DFT results

With r2SCAN+rVV10, we obtain for C16H22N2O5 in P1, #1 a distance between the nearest hydrogen and nitrogen atoms of 1.02 Å, a distance between the nearest carbon and hydrogen atoms of 1.08 Å, a distance between the nearest carbon and oxygen atoms of 1.21 Å and a minimum C–C interatomic distance of 1.39 Å.